{"compound": "Ca2AlSn", "space_group": "P21/m", "method": "r2SCAN", "interband ε2 (3 eV)": 12, "interband ε2 (5 eV)": 6.4}
{"compound": "Fe2V3P6O24Te", "space_group": "P1", "method": "r2SCAN+U shifted to the HSE06 gap", "refractive index at long wavelengths": 1.89, "electronic permittivity": 3.56, "refractive index at 589 nm": 1.74, "birefringence at long wavelengths": 0.034, "birefringence at 589 nm": 0.331, "onset of direct absorption at 1 per μm [eV]": 1.81}
{"compound": "V4O5(AsO4)2", "space_group": "P1", "method": "r2SCAN", "mean electron mass [electron masses]": 2.70}
{"compound": "Zn(BF4)2", "space_group": "C2/m", "method": "r2SCAN+rVV10", "field gradient Vzz (Zn) [×10²¹ V/m²]": 4.62, "field gradient's asymmetry (Zn)": 0.53, "quadrupole coupling size (Zn) [MHz]": 13.6, "highest NQR line (Zn) [MHz]": 3.90, "field gradient Vzz (B) [×10²¹ V/m²]": -0.81, "field gradient's asymmetry (B)": 0.08}
{"compound": "K2CrCl5·H2O", "space_group": "Pnma", "method": "r2SCAN+U", "bulk over shear modulus": 2.02, "longitudinal sound speed [km/s]": 3.46, "transverse sound speed [km/s]": 1.89, "mean sound speed [km/s]": 2.11, "Debye temperature [K]": 227, "minimum lattice thermal conductivity [W/(m K)]": 0.53}
{"compound": "Sc5Al2Sb", "space_group": "I4/mcm", "method": "r2SCAN", "field gradient Vzz (Al) [×10²¹ V/m²]": -1.50, "field gradient's asymmetry (Al)": 0.62, "quadrupole coupling size (Al) [MHz]": 5.30, "highest NQR line (Al) [MHz]": 1.49, "field gradient Vzz (Sb) [×10²¹ V/m²]": -8.82, "field gradient's asymmetry (Sb)": 0.00}
{"compound": "Nb2Se9", "space_group": "C2/c", "method": "r2SCAN+rVV10", "energy of formation [eV per atom]": -0.6}
{"compound": "Li3PaV2S6", "space_group": "C2/m", "method": "r2SCAN", "mean spins with what they induce (V) [μB]": 2.83}
{"compound": "Mn2Pd4Au3", "space_group": "C2/m", "method": "r2SCAN", "sizes of spin moments (with spin-orbit coupling, Mn) [μB]": 4.24}
{"compound": "Pd5ZnIn4", "space_group": "P4/mmm", "method": "r2SCAN", "field gradient Vzz (Zn) [×10²¹ V/m²]": 0.83, "field gradient's asymmetry (Zn)": 0.00, "quadrupole coupling size (Zn) [MHz]": 2.45, "highest NQR line (Zn) [MHz]": 0.736}
{"compound": "weberite Na2CuGaF7", "method": "r2SCAN+U", "net moment [μB per atom]": 0.0}
{"compound": "Ba3Ni4Ga4", "space_group": "I-43m", "method": "r2SCAN", "electrons per atom (filled shells, Ga 4p)": 2.6, "band centre from the Fermi level (filled shells, Ga 4p) [eV]": -2.09}
{"compound": "HfZrCS", "space_group": "P-3m1", "method": "r2SCAN", "shear modulus [GPa]": 126, "Young's modulus [GPa]": 306, "Poisson ratio": 0.21, "density [g/cm³]": 8.58, "hydrostatic bulk modulus [GPa]": 178, "universal anisotropy index": 0.08}
{"compound": "Yb3ScO6", "space_group": "R-3", "method": "r2SCAN", "net moment [μB per atom]": 0.3}
{"compound": "Pd8SnP2", "space_group": "C2/m", "system": "Sn-119 Mossbauer data", "method": "r2SCAN", "isomer shift against CaSnO3 or SnO2 (Sn) [mm/s]": 1.54, "quadrupole splitting (Sn) [mm/s]": -0.62, "field gradient Vzz (Sn) [×10²¹ V/m²]": 7.36, "field gradient's asymmetry (Sn)": 0.23}
{"compound": "La3Zn2Ga", "space_group": "P4/mmm", "method": "r2SCAN", "magnetisation [T]": 0.029, "spin polarisation at Fermi level [%]": 13}
{"compound": "MgTiAu6", "space_group": "C2/m", "method": "HSE06", "sizes of the largest moments within atomic spheres (Ti) [μB]": 0.86}
{"compound": "LaRhSb2", "space_group": "P4/nmm", "method": "r2SCAN+rVV10", "unscreened plasma energy of free electrons [eV]": 3.72, "least unscreened plasma energy over polarisations [eV]": 2.43, "lowest plasmon [eV]": 14.87, "plasmonic quality −ε1/ε2 at 633 nm": 0.17, "sunlight absorbed by an opaque piece [%]": 42, "daylight through a 10 nm film [%]": 35}
{"compound": "Ir2MoSi", "space_group": "P4/mmm", "method": "r2SCAN", "sizes of spin moments (with spin-orbit coupling, Mo) [μB]": 0.72}
{"compound": "Hf2In", "space_group": "I4/mmm", "method": "r2SCAN", "volume [Å³ per atom]": 22}
{"compound": "ScRu4ZnGa2", "space_group": "P4/mmm", "method": "r2SCAN", "width of hyperbolic range [eV]": 0.00, "mean interband ε2 from 800 to 2500 nm": 34}
{"compound": "RbAgB2Br8", "space_group": "R-3", "method": "r2SCAN+rVV10", "electron density of states mass [m_e]": 0.51, "effective density of conduction states at 300 K [per cm³]": 9.2e+18, "distance to the next conduction band [eV]": 0.99, "hole mass [m_e]": 2.7, "hole density of states mass [m_e]": 6.4, "effective density of valence states at 300 K [per cm³]": 4.1e+20}
{"compound": "V2Mn2Ga", "space_group": "Pm", "method": "r2SCAN", "nearest neighbours (V–Mn) [Å]": 2.48, "nearest neighbours (Mn–Ga) [Å]": 2.57}
{"compound": "chalcopyrite AgGaS2", "space_group": "I-42d", "method": "r2SCAN", "electron density of states mass [m_e]": 0.18, "effective density of conduction states at 300 K [per cm³]": 2e+18, "distance to the next conduction band [eV]": 1.49, "hole mass [m_e]": 1.0, "hole density of states mass [m_e]": 1.2, "effective density of valence states at 300 K [per cm³]": 3.3e+19}